| crystal | symmetry | system | theory | remark | result |
|---|---|---|---|---|---|
| rhombohedral Mg₃Zn₂S₃Se₂ | No. 160 | at 1 GPa | DFT-PBEsol | - | static dielectric constant 7.9 |
| tetragonal CuHgAl₄ | No. 123 | - | DFT-r2SCAN | doubtful: the cell and its end members may not have kept one structure | energy of mixing from HgAl2 and CuAl2 in the Fm-3m structure -10.13 meV/atom |
| tetragonal Na₂HgTe₂ | No. 139 | - | DFT-HSE06 | - | theoretical smallest direct gap 2.064 eV; median energy of the optical transitions 5.180 eV |
| Al5N2As3 | Cm | - | PET-OMAD-S (machine-learned potential) | - | formation energy -0.62 eV per atom |